First-principles data

Compound  Space group  Theory  Result
Sr₃ZnGe₂O₈  P3̄m1  r2SCAN  bulk modulus K 103 GPa
KAgHgBr4  P21/m  r2SCAN+rVV10  hull distance 56 meV per atom; E_coh 2.42 eV per atom; density 5.20 g/cm^3; formation energy per atom including spin-orbit coupling -0.877 eV per atom